DFT results

Na4CuO3 (No. 9) by r2SCAN+U => free path beyond which half of the heat is carried at 300 K by the Boltzmann equation in r2SCAN+U 1.6 nm, share of the heat-carrying phonons' scattering that is by four-phonon collisions at 300 K by the Boltzmann equation in r2SCAN+U 25.7 %
(100)-oriented Y5Cu2Te2 surface (No. 64) by r2SCAN+rVV10 => work function 3.73 eV
barium zinc niobate (No. 164) by TASK => computed excess of the least direct gap over the band gap in TASK 0.23 eV
strontium indate (No. 62) by Boltzmann equation in r2SCAN => share of the lattice thermal conductivity that is tunnelling between modes at 300 K by the Boltzmann equation in r2SCAN 6.05 %, ratio of the best direction's lattice thermal conductivity to the worst's at 300 K by the Boltzmann equation in r2SCAN 2.03, lattice thermal conductivity in its worst direction at 300 K by the Boltzmann equation in r2SCAN 5.20 W/(m K), mean width of the phonons, as a share of their frequency, at 300 K by the Boltzmann equation in r2SCAN 2.04 %, mean lattice thermal conductivity in r2SCAN at 300 K 7.13 W/(m K)
MgAl (No. 123) by linear response in r2SCAN => electron-phonon coupling λ 0.42
Ag2CdGeTe2Se2 (No. 5) by r2SCAN => volume 29.3 Å³ per atom
BaHg2Bi (No. 62), start: r²SCAN by G₀W₀@r2SCAN => quasiparticle weight Z at the Fermi level by G0W0 from r2SCAN 0.71, narrowing of the bands at the Fermi level by G0W0 from r2SCAN 0.00 %, occupied bandwidth by G0W0 from r2SCAN 5.94 eV
BaCaDy4O8 (Pmc21) by PBE0 => formation energy -3.44 eV per atom
FeCoP (No. 62) by PBEsol => mean spin polarisation of a current that phonons alone scatter 87 %, largest spin polarisation along any direction of a current that phonons alone scatter 94 %, size of the mean spin polarisation of a current that phonons alone scatter 87 %, phonon-limited resistivity at 300 K along the best direction 49.04 μΩ cm
Y3Si2 (No. 127) by optB86b-vdW => formation energy -0.77 eV per atom
aluminum fluoride (No. 221) by r2SCAN => density 3.00 g/cm³, energy above competing phases 10 meV/atom, cohesive energy 5.42 eV/atom; vs experiment: AlF3 (R-3c): density = 3.07 g/cm³ (288 to 298 K), cohesive energy = 2067.5 kJ/mol (298.15 K, enthalpy of atomisation at 298 K)
Mg2Sn2AsP3 (No. 5) by r2SCAN+rVV10 => bulk modulus 62 GPa